Computed values

Formula; Case; Method; Remark; Result
clean Si(100)-p(2×2) surface with asymmetric dimers; "C atom (in C9H24HfN3; bonded to 2 H, N and C; one of 3 alike) of the adsorbed product of the step Hf(NEtMe)4 → Hf(NEtMe)3* + NEtMe*, coverage 0.85 per nm²"; HSE06 ΔSCF on r2SCAN+rVV10 geometries; "not checked against measurements; the product may have lower forms"; EB(C 1s) − EB(C 1s of C bonded to 2 H, N and C in gas-phase Hf(NEtMe)4) 0.14 eV
am-Al2O3 with a surface OH concentration of 7.2 per nm²; "C atom (in C12H33HfN4; bonded to 2 H, N and C; C-N 1.46 Å, C-C 1.53 Å; one of 3 alike) of reacted Hf(NEtMe)4 (turned into C12H33HfN4 (with H from the slab, on O)), coverage 0.45 per nm²"; PBEsol ΔSCF on r2SCAN+rVV10 geometries; "not checked against measurements; one small patch, and a learned potential made the glass; the surface is metastable, as it has a lower form; other products may be lower"; EB(C 1s) − EB(C 1s of C bonded to 2 H, N and C in gas-phase Hf(NEtMe)4) -0.08 eV
OH-terminated m-HfO2(-111) (terminal OH: 2.3 nm⁻², bridging OH: 2.3 nm⁻²); "C atom (in C12H14Hf; bonded to 3 C and Hf; C-C 1.41 to 1.49 Å, C-Hf 2.62 Å) of the adsorbed product of the step O-H* + O-Hf(MeCp)2(OMe)* → (O)2Hf(MeCp)2* + MeOH (earlier: Hf(MeCp)2Me(OMe) binds at O-H and loses Me as CH4), coverage 0.76 per nm²"; r2SCAN ΔSCF on r2SCAN+rVV10 geometries; "not checked against measurements; the product may have lower forms"; "core-level C 1s binding-energy shift (relative to C bonded to 3 C and Hf in gaseous Hf(MeCp)2Me(OMe)) -0.14 eV; initial-state part of the C 1s shift (relative to C bonded to 3 C and Hf in gaseous Hf(MeCp)2Me(OMe)) 0.77 eV; final-state (screening) part of the C 1s shift (relative to C bonded to 3 C and Hf in gaseous Hf(MeCp)2Me(OMe)) -0.91 eV"
amorphous SiO2 bearing 4.1 silicon-bound CH3 groups per square nanometer; "C atom (bonded to 3 H and Al; one of 2 alike) of intact adsorbed AlMe2Cl, coverage 0.69 per nm²"; r2SCAN ΔSCF on r2SCAN+rVV10 geometries; "not checked against measurements; one small patch, and a learned potential made the glass"; "C 1s XPS chemical shift vs. gas-phase Al(CH3)2Cl (its C bonded to 3 H and Al) -2.08 eV; initial-state part of the C 1s shift (relative to C bonded to 3 H and Al in gaseous AlMe2Cl) -1.34 eV; final-state (screening) part of the C 1s shift (relative to C bonded to 3 H and Al in gaseous AlMe2Cl) -0.74 eV"
SiO2/4H-SiC structure (polar faces) after nitridation; "C atom (bonded to 4 Si at 1.88 to 1.93 Å; 0.7 Å into the 4H-SiC from the interface at the C face (000-1) of 4H-SiC) in a stack"; PBEsol ΔSCF on HSE06 geometries; "atoms' shifts narrowly missed their lab check; one small model of the interface"; "ΔBE(C 1s) vs. the 4H-SiC interior mean 0.65 eV; initial-state part of the C 1s XPS chemical shift, measured from the mean peak position inside the 4H-SiC 0.49 eV; final-state (relaxation) component of the C 1s chemical shift referenced to the mean peak position inside the 4H-SiC 0.16 eV"
hydroxylated hexagonal La2O3(0001), with 10.0 OH per nm²; "C atom (in C4H12HfN2; bonded to 3 H and N; one of 4 alike) of the adsorbed product of the step O-H* + O-Hf(NMe2)3* → (O)2Hf(NMe2)2* + HNMe2 (earlier: Hf(NMe2)4 binds at O-H and loses NMe2 as HNMe2), coverage 0.83 per nm²"; HSE06 ΔSCF on r2SCAN+rVV10 geometries; "not checked against measurements; one of several forms of this termination; the surface is metastable, as it has a lower form; the product may have lower forms; a little less sure, as it converged slowly"; core-level shift (CLS) of C 1s referenced to the C atom with 3 H and one N as nearest neighbors in an isolated Hf(NMe2)4 molecule -1.63 eV
bare NiSi(010), in the setting Pnma, whose b is the shortest axis; C atom (bonded to 3 H and Si) of intact adsorbed SiMeCl3, coverage 0.89 per nm²; r2SCAN ΔSCF on r2SCAN+rVV10 geometries; "not checked against measurements; the thin slab distorts; the surface is metastable, as it has a lower form; at best metastable, as a reacted form is lower"; "core-level C 1s binding-energy shift (relative to C bonded to 3 H and Si in gaseous SiMeCl3, after adding the adsorbate-free surface's work function) -1.78 eV; initial-state part of the C 1s shift (relative to C bonded to 3 H and Si in gaseous SiMeCl3, after adding the adsorbate-free surface's work function) 0.10 eV; final-state (screening) part of the C 1s shift (relative to C bonded to 3 H and Si in gaseous SiMeCl3, after adding the adsorbate-free surface's work function) -1.88 eV"
hydroxylated monoclinic ZrO2(-111), with 4.5 bridging OH per nm²; "C atom (in C9H17N2O3Zr; bonded to H, O and 2 C; one of 2 alike) of the adsorbed product of the step O-Zr(C5H5)(NMe2)2* + O3 → O-Zr(NMe2)2(C5H5O3)* (earlier: ZrCp(NMe2)3 binds at O-H and loses NMe2 as HNMe2), coverage 0.75 per nm²"; r2SCAN ΔSCF on r2SCAN+rVV10 geometries; "not checked against measurements; the product may have lower forms"; "core-level C 1s binding-energy shift (relative to C bonded to H, 2 C and Zr in gaseous ZrCp(NMe2)3) 1.22 eV; initial-state part of the C 1s shift (relative to C bonded to H, 2 C and Zr in gaseous ZrCp(NMe2)3) 1.69 eV; final-state (screening) part of the C 1s shift (relative to C bonded to H, 2 C and Zr in gaseous ZrCp(NMe2)3) -0.47 eV"